r2SCAN predicts that the tantalum iridium germanide TaIr2Ge2 (Pnnm) has a N_5d(E_F) of Ta in states/(eV·Ta atom) of 0.91, a N_5d(E_F) of Ir in states/(eV·Ir atom) of 0.38, a N_4s(E_F) of Ge in states/(eV·Ge atom) of 0.018 and a N_4p(E_F) of Ge in states/(eV·Ge atom) of 0.12.
r2SCAN+rVV10 predicts that YbUPo4 (Imm2) has a N_5d(E_F) of Yb in states/(eV·Yb atom) of 0.11, a N_4f(E_F) of Yb in states/(eV·Yb atom) of 3.67, a N_6d(E_F) of U in states/(eV·U atom) of 0.077, a N_5f(E_F) of U in states/(eV·U atom) of 0.48 and a N_6p(E_F) of Po in states/(eV·Po atom) of 0.27.
r2SCAN gives Sc6CS2 (P21/c) a N_3d(E_F) of Sc in states/(eV·Sc atom) of 1.00, a N_2p(E_F) of C in states/(eV·C atom) of 0.13 and a N_3p(E_F) of S in states/(eV·S atom) of 0.052.
r2SCAN gives the Sr-Ag-In compound SrAg2In2 (Pnma) a N_4d(E_F) of Sr in states/(eV·Sr atom) of 0.56, a N_4d(E_F) of Ag in states/(eV·Ag atom) of 0.063, a N_5s(E_F) of In in states/(eV·In atom) of 0.054 and a N_5p(E_F) of In in states/(eV·In atom) of 0.71.
r2SCAN predicts that the V-Ni-Pt compound VNiPt3 (C2/c) has a N_3d(E_F) of V in states/(eV·V atom) of 1.44, a N_3d(E_F) of Ni in states/(eV·Ni atom) of 1.49 and a N_5d(E_F) of Pt in states/(eV·Pt atom) of 0.62.
r2SCAN gives the La-Ni-Au compound La4Ni2Au (Cc) a N_5d(E_F) of La in states/(eV·La atom) of 1.00, a N_4f(E_F) of La in states/(eV·La atom) of 0.10, a N_3d(E_F) of Ni in states/(eV·Ni atom) of 0.27 and a N_5d(E_F) of Au in states/(eV·Au atom) of 0.074.
r2SCAN gives the calcium neptunium rhodium phosphide CaNpRh5P2 (P4/mmm) a N_3d(E_F) of Ca in states/(eV·Ca atom) of 0.13, a N_6d(E_F) of Np in states/(eV·Np atom) of 0.22, a N_5f(E_F) of Np in states/(eV·Np atom) of 0.49, a N_4d(E_F) of Rh in states/(eV·Rh atom) of 0.34 and a N_3p(E_F) of P in states/(eV·P atom) of 0.20.
r2SCAN predicts that Sc4AgAl12 (Im-3m) has a N_3d(E_F) of Sc in states/(eV·Sc atom) of 0.64, a N_4d(E_F) of Ag in states/(eV·Ag atom) of 0.054 and a N_3p(E_F) of Al in states/(eV·Al atom) of 0.18.
r2SCAN predicts that Zr8Bi (I4/mmm) has a N_4d(E_F) of Zr in states/(eV·Zr atom) of 1.07, a N_6s(E_F) of Bi in states/(eV·Bi atom) of 0.038 and a N_6p(E_F) of Bi in states/(eV·Bi atom) of 0.25.
r2SCAN predicts that La2CoCu3As4 (P-4m2) has a N_5d(E_F) of La in states/(eV·La atom) of 0.25, a N_4f(E_F) of La in states/(eV·La atom) of 0.10, a N_3d(E_F) of Co in states/(eV·Co atom) of 1.17, a N_3d(E_F) of Cu in states/(eV·Cu atom) of 0.095, a N_4s(E_F) of As in states/(eV·As atom) of 0.024 and a N_4p(E_F) of As in states/(eV·As atom) of 0.27.
r2SCAN+rVV10 predicts that the Sr-Mg-Bi compound Sr3Mg2Bi4 (C2/m) has a N_4d(E_F) of Sr in states/(eV·Sr atom) of 0.33, a N_6s(E_F) of Bi in states/(eV·Bi atom) of 0.034 and a N_6p(E_F) of Bi in states/(eV·Bi atom) of 0.94.
r2SCAN predicts that Ti10AuSb5 (I422) has a N_3d(E_F) of Ti in states/(eV·Ti atom) of 0.92, a N_5d(E_F) of Au in states/(eV·Au atom) of 0.13, a N_5s(E_F) of Sb in states/(eV·Sb atom) of 0.008 and a N_5p(E_F) of Sb in states/(eV·Sb atom) of 0.061.
r2SCAN predicts that the Ba-Mg-Ag compound Ba2Mg12Ag7 (P-6) has a N_5d(E_F) of Ba in states/(eV·Ba atom) of 0.92 and a N_4d(E_F) of Ag in states/(eV·Ag atom) of 0.023.
r2SCAN gives the Co-Sn compound CoSn4 (P3121) a N_3d(E_F) of Co in states/(eV·Co atom) of 0.63, a N_5s(E_F) of Sn in states/(eV·Sn atom) of 0.074 and a N_5p(E_F) of Sn in states/(eV·Sn atom) of 0.18.
r2SCAN predicts that the La-Hf-Sn compound LaHfSn (P4/nmm) has a N_5d(E_F) of La in states/(eV·La atom) of 0.48, a N_4f(E_F) of La in states/(eV·La atom) of 0.055, a N_5d(E_F) of Hf in states/(eV·Hf atom) of 0.83, a N_5s(E_F) of Sn in states/(eV·Sn atom) of 0.008 and a N_5p(E_F) of Sn in states/(eV·Sn atom) of 0.13.
r2SCAN gives AuGeP2 (I-42d) a N_5d(E_F) of Au in states/(eV·Au atom) of 0.37, a N_4s(E_F) of Ge in states/(eV·Ge atom) of 0.026, a N_4p(E_F) of Ge in states/(eV·Ge atom) of 0.12 and a N_3p(E_F) of P in states/(eV·P atom) of 0.63.
r2SCAN+rVV10 predicts that the barium copper vanadium telluride BaCuVTe3 (Cmcm) has a N_5d(E_F) of Ba in states/(eV·Ba atom) of 0.066, a N_3d(E_F) of Cu in states/(eV·Cu atom) of 0.21, a N_3d(E_F) of V in states/(eV·V atom) of 1.57, a N_5s(E_F) of Te in states/(eV·Te atom) of 0.005 and a N_5p(E_F) of Te in states/(eV·Te atom) of 0.28.
r2SCAN gives the magnesium zinc tantalum nitride Mg4ZnTa3N8 (R-3m) a N_3d(E_F) of Zn in states/(eV·Zn atom) of 0.005, a N_5d(E_F) of Ta in states/(eV·Ta atom) of 0.58 and a N_2p(E_F) of N in states/(eV·N atom) of 0.082.
r2SCAN predicts that the Y-Ni-Cu compound Y5NiCu4 (P4/mmm) has a N_4d(E_F) of Y in states/(eV·Y atom) of 0.73, a N_3d(E_F) of Ni in states/(eV·Ni atom) of 0.55 and a N_3d(E_F) of Cu in states/(eV·Cu atom) of 0.10.
r2SCAN gives the Ba-Mg-Au compound BaMg4Au2 (P42/mnm) a N_5d(E_F) of Ba in states/(eV·Ba atom) of 0.95 and a N_5d(E_F) of Au in states/(eV·Au atom) of 0.040.
r2SCAN gives the calcium palladium platinum germanide Ca2PdPt4Ge3 (P-4m2) a N_3d(E_F) of Ca in states/(eV·Ca atom) of 0.22, a N_4d(E_F) of Pd in states/(eV·Pd atom) of 0.37, a N_5d(E_F) of Pt in states/(eV·Pt atom) of 0.35, a N_4s(E_F) of Ge in states/(eV·Ge atom) of 0.043 and a N_4p(E_F) of Ge in states/(eV·Ge atom) of 0.47.
r2SCAN gives Zr3Au2 (P4/mmm) a N_4d(E_F) of Zr in states/(eV·Zr atom) of 1.05 and a N_5d(E_F) of Au in states/(eV·Au atom) of 0.11.
r2SCAN gives the Ta-V-Pd compound TaVPd4 (C2/m) a N_5d(E_F) of Ta in states/(eV·Ta atom) of 0.58, a N_3d(E_F) of V in states/(eV·V atom) of 0.90 and a N_4d(E_F) of Pd in states/(eV·Pd atom) of 0.16.
r2SCAN predicts that Zr3FeIr2ZnAl2 (Amm2) has a N_4d(E_F) of Zr in states/(eV·Zr atom) of 0.71, a N_3d(E_F) of Fe in states/(eV·Fe atom) of 1.43, a N_5d(E_F) of Ir in states/(eV·Ir atom) of 0.38, a N_3d(E_F) of Zn in states/(eV·Zn atom) of 0.014 and a N_3p(E_F) of Al in states/(eV·Al atom) of 0.36.
r2SCAN gives the Ba-In-Ga-Sn compound Ba5In3Ga2Sn (P-6m2) a N_5p(E_F) of Sn in states/(eV·Sn atom) of 0.33.
r2SCAN predicts that Sc2W2Si2C (C2/m) has a N_3d(E_F) of Sc in states/(eV·Sc atom) of 0.28, a N_5d(E_F) of W in states/(eV·W atom) of 0.34, a N_3p(E_F) of Si in states/(eV·Si atom) of 0.060 and a N_2p(E_F) of C in states/(eV·C atom) of 0.046.
r2SCAN predicts that the calcium zinc germanide Ca5Zn4Ge (P4/mmm) has a N_3d(E_F) of Ca in states/(eV·Ca atom) of 0.55, a N_3d(E_F) of Zn in states/(eV·Zn atom) of 0.006, a N_4s(E_F) of Ge in states/(eV·Ge atom) of 0.031 and a N_4p(E_F) of Ge in states/(eV·Ge atom) of 0.53.
r2SCAN gives the palladium indium antimonide Pd8InSb2 (Cm) a N_4d(E_F) of Pd in states/(eV·Pd atom) of 0.27, a N_5s(E_F) of In in states/(eV·In atom) of 0.12, a N_5p(E_F) of In in states/(eV·In atom) of 0.38, a N_5s(E_F) of Sb in states/(eV·Sb atom) of 0.072 and a N_5p(E_F) of Sb in states/(eV·Sb atom) of 0.41.
r2SCAN gives the Sc-Ir-Pt compound Sc5IrPt4 (P4/mmm) a N_3d(E_F) of Sc in states/(eV·Sc atom) of 0.41, a N_5d(E_F) of Ir in states/(eV·Ir atom) of 0.42 and a N_5d(E_F) of Pt in states/(eV·Pt atom) of 0.23.
r2SCAN predicts that the lanthanum gallium germanide LaGa3Ge (Cmcm) has a N_5d(E_F) of La in states/(eV·La atom) of 0.49, a N_4f(E_F) of La in states/(eV·La atom) of 0.13, a N_4s(E_F) of Ga in states/(eV·Ga atom) of 0.058, a N_4p(E_F) of Ga in states/(eV·Ga atom) of 0.21, a N_4s(E_F) of Ge in states/(eV·Ge atom) of 0.079 and a N_4p(E_F) of Ge in states/(eV·Ge atom) of 0.18.
r2SCAN gives the calcium palladium silicide Ca3Pd7Si4 (C2/m) a N_3d(E_F) of Ca in states/(eV·Ca atom) of 0.30, a N_4d(E_F) of Pd in states/(eV·Pd atom) of 0.24 and a N_3p(E_F) of Si in states/(eV·Si atom) of 0.63.
r2SCAN predicts that the Ca-Ni-Zn compound CaNi3Zn2 (P6/mmm) has a N_3d(E_F) of Ca in states/(eV·Ca atom) of 0.27, a N_3d(E_F) of Ni in states/(eV·Ni atom) of 0.62 and a N_3d(E_F) of Zn in states/(eV·Zn atom) of 0.013.